Simulation summary

The (100) surface of Hf3ZrTi2N6 (C2/m) (9.4 Å film) was studied in r²SCAN, where its N(E) within ~0.2 eV of EF equals 0.392 states/eV per atom.

Within r²SCAN, the (010) surface of Sc2TiSiO7 (Cm) (4.3 Å film) is found to have a surface energy γ of 1.5 J m-2.

The (100) surface plane of TiNiSi2 (No. 31) (slab thickness = 5.7 Å) was studied in GGA-PBE, where its N(E) within ~0.2 eV of EF equals 0.724 states/eV per atom.

Within PET-OMat-S (machine-learned potential), Hf3ZrAl4N8 (No. 164) is found to have a bulk elastic modulus of 234 GPa.

The (11-20) surface plane of ferroelectric LN (No. 161) (slab thickness = 7.7 Å) was studied in WC, where its valence band maximum below the vacuum level equals 7.1 eV.

Within GGA-PBE, the (001) surface of BiS2 (C2/m) (4.4 Å film) is found to have a computed direct band gap of 1.513 eV.

Within GGA-PBEsol, a neutral Mn vacancy in MnAl2O4 spinel (Fd-3m) (28-atom cell, from the pure elements) is found to have an energy of formation of 3.5 eV.

A neutral missing lutetium atom in fluorite-type lutetium dihydride (supercell of 24 atoms) was studied in r²SCAN, where its mean radial displacement of the defect's first coordination shell (positive outward) equals 0.178 Å and its maximum atomic displacement in the host lattice equals 0.178 Å.

CsRb3IrCuC4 (No. 156) was studied in PET-OMat-S (machine-learned potential), where its V/N equals 27 A^3/atom.

Pb2SnS3 (No. 11) was studied in GGA-PBE, where its mean separation ⟨d⟩ between lead and its 6 closest neighbors equals 2.999 Å.

The (110) surface plane of pyrite-type zinc diselenide (No. 205) (slab thickness = 6.7 Å) was studied in HSE, where its computed band gap equals 1.6 eV.

A free-standing 2D crystal of Cu2Te4BrCl was studied in HSE, where its conduction band minimum below the vacuum level equals 4.2 eV.

A neutral Hf-on-Zr antisite in HfZr4O10 (I4/m) (45-atom cell) was studied in GGA-PBE, where its mean radial displacement of the defect's first coordination shell (positive outward) equals -0.007 Å and its maximum atomic displacement in the host lattice equals 0.007 Å.

A free-standing 2D crystal of HfTaSe2Te2 (No. 6) (2-layer-thick film) was studied in PBE+D3(BJ), where its N(E) within ~0.2 eV of EF equals 0.494 states/eV per atom.

Neutral antisite tantalum on the niobium sublattice (site 1 of 3) in TaNb5N6 (No. 25) (supercell of 24 atoms) was studied in GGA-PBE, where its computed HOMO-LUMO gap equals 0.000 eV.

Within GGA-PBE, the (10-10) surface plane of Na3Cl2I (No. 164) (slab thickness = 11.0 Å) is found to have a surface energy γ of 0.3 J m-2.

The (001) surface plane of lithium nitride hydride (Li4NH) (No. 88) (slab thickness = 12.3 Å) was studied in LDA, where its conduction band minimum below the vacuum level equals 1.6 eV.

Within r²SCAN, the (11-20) surface plane of ordered Ta0.5Nb0.5N (No. 187) (slab thickness = 4.4 Å) is found to have a N(E) within ~0.2 eV of EF of 0.756 states/eV per atom.

Within GGA-PBE, the (100) surface plane of HfTiGeSi3 (No. 5) (slab thickness = 4.3 Å) is found to have a N(E) within ~0.2 eV of EF of 0.524 states/eV per atom.

Within HSE06@PBE, Mg3Cd3SeTe5 (No. 156) is found to have a computed widest DOS gap near the Fermi level EF of 1.420 eV and a computed HOMO-LUMO gap of 1.420 eV.

Within GGA-PBE, the (0001) surface plane of Pd3Zn (No. 194) (slab thickness = 6.8 Å) is found to have an average distance from each atom to its closest neighbor of 2.730 Å, a slab thickness d between the centres of the outermost atoms of 4.499 Å and a shortest nearest-neighbor distance of 2.706 Å.

The (100) surface plane of germanium(IV) selenide (GeSe2) (No. 43) (slab thickness = 12.7 Å) was studied in HSE06@PBE, where its conduction band minimum below the vacuum level equals 4.1 eV.

Within GGA-PBEsol, the (11-20) surface plane of PbSiGe2 (No. 160) (slab thickness = 4.2 Å) is found to have a conduction band minimum below the vacuum level of 4.4 eV.

Zn6STe5 (No. 1) was studied in Stillinger-Weber (force field), where its V/N equals 27 A^3/atom.